Simulation summary

We ran DFT (PBEsol) on the (010) surface of InBiO4 (Cmmm) (10.6 Å film) and found that its electron affinity (EA) is 7.26 eV.

When TiAuZn<sub>2</sub> (F-43m, cubic) is calculated with rev-vdW-DF2, the density of states within about 0.2 eV of the Fermi energy is 0.494 states/eV per atom and the mean carrier speed at the Fermi energy is 4.019 10⁵ m/s.

We ran DFT (PBEsol) on the (11-20) surface of Pt2Zn4AlSi (P-6m2) (6.3 Å film) and found that its specific surface energy is 1.36 J/m².

When HfNi<sub>8</sub> (I4/mmm, tetragonal) is calculated with MS1 (remark: doubtful: it includes the strain energy of another functional's geometry), the E<sub>form</sub> is -0.17 eV/atom.

We ran DFT (PBEsol) on TiAgAl<sub>2</sub> (I-4m2, tetragonal) and found that its density of states within about 0.2 eV of the Fermi energy is 0.773 states/eV per atom, its mean carrier speed at the Fermi energy is 3.740 10⁵ m/s, its VRH shear modulus G is 53.61 GPa, its Hill-averaged Young's modulus is 139.0 GPa, its elastic stiffness c11 is 169.5 GPa and its elastic stiffness c12 is 95.50 GPa.

We ran r2SCAN meta-GGA on CsHg2TlTe3Se (P1) and found that its electron band mass is 0.39 m₀.

When Zn5S2SeTe2 (I-4m2) is calculated with DFT (PBEsol), the E<sub>form</sub> is -0.58 eV/atom.

When a neutral selenium antisite on the sulfur site (Se<sub>S</sub>) (site 2 of 6) in Mo<sub>3</sub>VS<sub>6</sub>Se<sub>2</sub> (Pm, monoclinic) (24-atom supercell) is calculated with rev-vdW-DF2, the density of states within about 0.4 eV of the Fermi energy is 0.341 states/eV per atom.

When Nb<sub>2</sub>IrCo<sub>3</sub> (10-10) (P6<sub>3</sub>/mmc, hexagonal) (film 4.1 angstroms in thickness) is calculated with r2SCAN meta-GGA, the average nearest-neighbor distance is 2.394 Å, the film thickness measured between the outermost atomic centers is 2.811 Å and the smallest interatomic separation is 2.261 Å.

We ran DFT (PBEsol) on RuCo<sub>4</sub>Ni (110) (Amm2, orthorhombic) (film 4.3 angstroms in thickness) and found that its density of states within about 0.2 eV of the Fermi energy is 1.581 states/eV per atom, its degree of spin polarisation around E<sub>F</sub> is -30.50 % and its highest spin magnetic moment among all atomic sites is 1.906 μ_B.

We ran r2SCAN meta-GGA on the (101) surface of Rh4Pt5Zn (P4/mmm) (10.8 Å film) (remark: doubtful: it includes the strain energy of another functional's geometry) and found that its specific surface energy is 2.12 J/m².

When K2PtI4 (P4/mmm) is calculated with B3LYP (remark: doubtful: the k-points may have missed a band edge, or a crossing of bands), the calculated band gap E<sub>g</sub> is 2.54 eV.

When AgAuAl (Fmm2, orthorhombic) is calculated with WC (remark: doubtful: it includes the strain energy of another functional's geometry), the E<sub>mix</sub> (ref. Au<sub>2</sub>Al and Ag<sub>2</sub>Al, both I4/mmm) is -24.20 meV per atom.

We ran HSE06 hybrid DFT on gallium-site arsenic (As<sub>Ga</sub>) in Ga<sub>2</sub>S<sub>2</sub>Te (I4<sub>1</sub>md, tetragonal) (1 in every 12 substituted) and found that its lattice constant a is 7.158 Å, its c-axis length is 10.70 Å, its average bond length at the dopant site (4 nearest neighbors) is 2.583 Å and its relative change in mean atomic volume is 3.779 %.

When V substituting for Ta in TaFe (Pm-3m) (1 in 16) is calculated with r2SCAN meta-GGA (remark: doubtful), the energy of substitution is 0.24 eV.

We ran MACE-MPA-0 (machine-learned potential) on a neutral platinum antisite on the nickel site (Pt<sub>Ni</sub>) in Y<sub>3</sub>Pt<sub>2</sub>Ni (P2<sub>1</sub>/m, monoclinic) (vs. pure elements, 24 atoms/cell) and found that its energy of formation is -1.60 eV.

We ran r2SCAN meta-GGA on Ti6RuSi11 (P1) (far pair) and found that its density of states within about 0.4 eV of the Fermi energy is 0.458 states/eV per atom and its defect pairing energy (negative when pairing is favourable) is -0.236 eV.

When a neutral Ni vacancy in NbNiSn (F-43m) (24-atom cell, from the pure elements) is calculated with r2SCAN meta-GGA, the energy of formation is 0.94 eV.

We ran DFT (PBEsol) on a neutral niobium-site vacancy (V<sub>Nb</sub>) in ZrNb<sub>2</sub>Fe<sub>9</sub> (R-3m, rhombohedral) (36-atom supercell) and found that its density of states within about 0.4 eV of the Fermi energy is 1.162 states/eV per atom, its degree of spin polarisation around E<sub>F</sub> is -8.63 %, its net magnetic moment of the simulation cell (spin only) is 33.73 μ_B and its highest spin magnetic moment among all atomic sites is 1.728 μ_B.

When titanium-site tungsten (W<sub>Ti</sub>) (site 3 of 3) in Ti<sub>5</sub>RhPd<sub>4</sub> (P4/mmm, tetragonal) (1 in every 20 substituted) is calculated with r2SCAN-L (remark: doubtful: it includes the strain energy of another functional's geometry), the energy of substitution is 1.41 eV.

We ran r2SCAN+D4 on tellurium-site chlorine (Cl<sub>Te</sub>) (site 2 of 2) in In<sub>4</sub>Te<sub>2</sub>SeS (R3m, rhombohedral) (1 in every 8 substituted) and found that its energy of substitution is -0.05 eV.

We ran AM05 on Se substituting for As (next to 4 In) in In7GaP4As4 (Pmm2) (1 in 8) (remark: doubtful: it includes the strain energy of another functional's geometry) and found that its energy of substitution is -0.29 eV.

We ran SOGGA11-X on CsTl<sub>2</sub>NbTe<sub>2</sub>Se<sub>2</sub> (Fmm2, orthorhombic) (remark: doubtful: it includes the strain energy of another functional's geometry) and found that its E<sub>mix</sub> (ref. CsTl<sub>2</sub>NbTe<sub>4</sub> and CsTl<sub>2</sub>NbSe<sub>4</sub>, both I-42m) is -10.43 meV per atom.

When a neutral sulfur-site vacancy (V<sub>S</sub>) in Ge<sub>2</sub>STe (R3m, rhombohedral) (vs. pure elements, 28 atoms/cell) is calculated with PET-OMAD-S (machine-learned potential), the energy of formation is 2.00 eV.

We ran HSE06 hybrid DFT on Cd<sub>3</sub>SSe<sub>2</sub> (010) (Cc, monoclinic) (film 6.4 angstroms in thickness) and found that its specific surface energy is 0.38 J/m².

We ran DFT-LDA on Rh<sub>7</sub>Al (Fm-3m, cubic) and found that its density of states within about 0.4 eV of the Fermi energy is 1.019 states/eV per atom.

When As substituting for Ru in Ru2Al3 (I4/mmm) (10% As) is calculated with DFT (PBEsol), the density of states within about 0.4 eV of the Fermi energy is 0.322 states/eV per atom.

We ran rMGGAC on Au<sub>2</sub>Bi<sub>3</sub> (0001) (P6<sub>3</sub>/mmc, hexagonal) (film 13.3 angstroms in thickness) (remark: doubtful) and found that its density of states within about 0.2 eV of the Fermi energy is 0.613 states/eV per atom.

When Pd<sub>4</sub>Au<sub>7</sub> (P-1, triclinic) is calculated with SevenNet-l3i5 (machine-learned potential), the E<sub>form</sub> is -0.09 eV/atom.

When a neutral antimony-site vacancy (V<sub>Sb</sub>) in Ti<sub>5</sub>Ge<sub>2</sub>Sb (I4/mcm, tetragonal) (vs. pure elements, 32 atoms/cell) is calculated with DFT (PBEsol), the energy of formation is 5.01 eV.

We ran r2SCAN+rVV10 on Ba<sub>3</sub>CrN<sub>3</sub> (0001) (P6<sub>3</sub>/m, hexagonal) (film 5.4 angstroms in thickness) and found that its IP is 2.07 eV.

We ran r2SCAN meta-GGA on Nb<sub>2</sub>GaN (P6<sub>3</sub>/mmc, hexagonal) (remark: doubtful: it relaxed to a cell whose proportions differ from the given one's by over 8%) and found that its density of states within about 0.4 eV of the Fermi energy is 0.321 states/eV per atom.